DFT results

When CsYZnTe3 [Cmcm] is calculated with strained cells' levels (r2SCAN, without spin-orbit coupling), the deformation potential constant for holes is 2.2 eV.
When Bi3Se4Br [C2/m] is calculated with strained cells' levels (r2SCAN, without spin-orbit coupling), the deformation potential constant for holes is 1.8 eV.
We ran strained cells' levels (r2SCAN, without spin-orbit coupling) on monoclinic Sn₂P₂Se₆ [P2₁/c] and found that its deformation potential constant for holes is 2.2 eV.
When tetragonal Ag₂CdSiS₄ [I4̄2m] is calculated with strained cells' levels (r2SCAN, without spin-orbit coupling), the deformation potential constant for holes is 2.1 eV.
When CdInSbTe [Pca21] (temperature: 600, bands: hse06, carriers: holes, doping: 19) is calculated with strained cells' levels (r2SCAN, without spin-orbit coupling), the deformation potential constant for holes is 1.9 eV.
We ran strained cells' levels (r2SCAN, without spin-orbit coupling) on monoclinic BaSn₃S₄ [P2₁/c] (temperature: 900, bands: hse06, carriers: holes, doping: 19) and found that its deformation potential constant for holes is 1.0 eV.
We ran strained cells' levels (r2SCAN, without spin-orbit coupling) on trigonal Bi₄MgTe₇ [P3̄m1] and found that its deformation potential constant for holes is 5.3 eV.
When monoclinic Ag₂Ga₂SeS₃ [C2] is calculated with strained cells' levels (r2SCAN, without spin-orbit coupling), the deformation potential constant for holes is 2.4 eV.